r2SCAN on HSE06 geometries predicts that the Al-Al pair (Al$_{\mathrm{Si}}$–Al$_{\mathrm{Si}}$) in zircon (ZrSiO$_{4}$) (charge -1, spin 1/2, about Cs symmetry, nucleus: Si with 4 O at 1.62 to 1.63 Å, 3.55 Å from the atom with the most spin, mean of 2 alike) (remark: this charge is never the stable one) has a net unpaired spin inside the atomic Voronoi polyhedron of -0.001 electrons. LDA on r2SCAN+rVV10 geometries gives the Pd(001)/P4mm-PbZr$_{0.5}$Ti$_{0.5}$O$_{3}$(001)/Pd(001) junction in short circuit (17 cation layers, terminated in PbO, ordered (not random) alloy, fcc Pd strained to fit the film, single domain) (remark: the same calculation in r2SCAN+rVV10 missed its lab check; an interface reacted; includes any change in the interface's bonding) a change in electron barrier height on polarisation reversal (pointing away from the electrode minus towards it) of -0.21 eV. rev-vdW-DF2 gives the band of the C-H stretch of CH3 bonded to Si (the lower in wavenumber of 2 such; one mode per cell) at the reacting site after the step SiMe3* → SiMe2* + Me* (earlier: SiMe3(NMe2) dissociates at its bond to NMe2) on pristine Ru(0001) slab (lateral cell size 1.0 nm²) (remark: not checked against measurements; the product may have lower forms) an IR intensity per cell with the field normal to the surface of 0.0 km/mol. DFT-HSE06 predicts that Pt replacing Ga in 3C-gallium(III) phosphide (M$_{tot}$ = 1 μ_B at q = -2, M$_{tot}$ = 0 μ_B at q = -3) has a ΔQ (-2/-3) of 2.47 amu^½ Å and a maximum atomic displacement between charge states -2 and -3 of 0.11 Å.